Computed values

Compound	Symmetry	Case	Theory	Remark	Result
Ruddlesden-Popper Sr3Mo2O7	-	-	TPSS	doubtful: it includes the strain energy of another functional's geometry	E_f -2.49 eV/atom
InAgOTe	P3m1	on the lattice of YAgOTe	RPBE	-	average DOS within approximately ±0.2 eV of the Fermi level 0.458 states/eV per atom; mean Fermi speed 4.103 10⁵ m/s
HFeSe2	Pnnm, no. 58	biaxially strained by -2% in the (001) plane	PBE	doubtful	average DOS within approximately ±0.2 eV of the Fermi level 0.374 states/eV per atom; spin polarization ratio near the Fermi energy 12.18 %
Ni7Ru	Fm-3m	-	PBEsol	without LO-TO splitting	highest-frequency Γ mode without LO–TO splitting 307 cm^-1
Ga5BAsSb5	Pmm2, no. 25	-	PBEsol	-	cell volume per atom 25.7 A^3/atom
LaLuO3	R-3c, no. 167	at 12 GPa	PBEsol	-	relative volume variation -7.112 %
FeBi2SnO6	Cm, no. 8	-	PBEsol	not the ground state	magnetization M 0.41 Bohr magnetons per atom
GaAlNP	P3m1, no. 156	ε_biax = -3% in the (10-10) plane, all other strains zero	PET-OMAD-S (machine-learned potential)	-	lowest q = 0 optical phonon frequency ν_opt (minus sign if imaginary) 103.8 cm^-1